| Compound | Space group | System | observed | Functional | Remark | Result |
|---|---|---|---|---|---|---|
| tetragonal Cd2RbAsS | I-4m2, tetragonal | - | - | DFT (PBE) | doubtful: the cell is unstable against strain in DFT | elastic constant C11 49.82 GPa; elastic constant C12 19.37 GPa; elastic constant C13 16.62 GPa; elastic constant C33 71.07 GPa; elastic constant C44 -7.93 GPa |
| Os2HgZn4Ga | R-3m | - | - | PET-OMAD-S (machine-learned potential) | - | elastic constant C11 227.7 GPa; elastic constant C12 140.4 GPa; elastic constant C13 106.2 GPa; elastic constant C33 257.5 GPa; elastic constant C44 -22.63 GPa |
| cubic CuScK2I6 | Fm-3m, cubic | - | - | PET-OMat-S (machine-learned potential) | - | elastic constant C11 15.12 GPa; elastic constant C12 23.16 GPa; elastic constant C44 9.02 GPa |
| Hf2GeSn | P3m1 | - | - | PET-OMat-S (machine-learned potential) | - | elastic constant C11 26.18 GPa; elastic constant C12 63.81 GPa; elastic constant C13 60.63 GPa; elastic constant C33 116.0 GPa; elastic constant C44 19.17 GPa |
| rhombohedral NiCoFe3 | R3m, rhombohedral | - | - | MACE-MPA-0 (machine-learned potential) | - | elastic constant C11 236.8 GPa; elastic constant C12 109.1 GPa; elastic constant C13 85.86 GPa; elastic constant C33 281.0 GPa; elastic constant C44 31.39 GPa |
| rhombohedral PbBaOS | R3m, rhombohedral | - | - | DFT (PBE) | doubtful: the cell is unstable against strain in DFT | elastic constant C11 55.92 GPa; elastic constant C12 63.46 GPa; elastic constant C13 31.64 GPa; elastic constant C33 71.43 GPa; elastic constant C44 15.18 GPa; shear modulus (Hill average) 12.89 GPa |
| hexagonal AgK5Te3 | P-62m, hexagonal | - | - | DFT-LDA | - | elastic constant C11 25.51 GPa; elastic constant C12 23.01 GPa; elastic constant C13 -0.24 GPa; elastic constant C33 21.31 GPa; elastic constant C44 -5.40 GPa |
| HfSi4C5 | P3m1 | - | - | PET-OMat-S (machine-learned potential) | - | elastic constant C11 388.3 GPa; elastic constant C12 100.9 GPa; elastic constant C13 61.45 GPa; elastic constant C33 458.5 GPa; elastic constant C44 -29.22 GPa |
| tetragonal NiCoFe2 | P4/mmm, tetragonal | - | - | PET-OMat-S (machine-learned potential) | - | elastic constant C11 167.5 GPa; elastic constant C12 190.1 GPa; elastic constant C13 134.5 GPa; elastic constant C33 232.1 GPa; elastic constant C44 98.41 GPa |
| NaNbO3 | R3m | - | - | DFT (PBE) | doubtful: the cell is unstable against strain in DFT | elastic constant C11 217.6 GPa; elastic constant C12 100.5 GPa; elastic constant C13 78.80 GPa; elastic constant C33 192.0 GPa; elastic constant C44 0.57 GPa; shear modulus (Hill average) 38.24 GPa |
| cubic La | Im-3m, cubic | - | C44 = 10 GPa (bcc, bcc phase, stabilised by temperature) | DFT (PBEsol) | doubtful: the cell is unstable against strain in DFT | elastic constant C11 -13.76 GPa; elastic constant C12 50.51 GPa; elastic constant C44 5.39 GPa |
| B1 AgCl | - | on the lattice of AgBr | unstrained AgCl (NaCl structure, Fm-3m): C11 = 60 GPa, C44 = 6.25 GPa (single crystal, 298 K); unstrained AgCl (rock-salt, Fm-3m): C12 = 36.4 GPa (single crystal, 300 K) | PBE+D3 | - | elastic constant C11 21.15 GPa; elastic constant C12 23.55 GPa; elastic constant C44 7.34 GPa |